{"compound": "ScAg2BO4", "space_group": "I-4, No. 82", "system": "+2.4% [100]/[001] shear strain", "method": "PET-MAD-S 1.6 (machine-learned potential)", "strain energy E_s [meV per atom]": 0.055, "τ [GPa]": 0.177}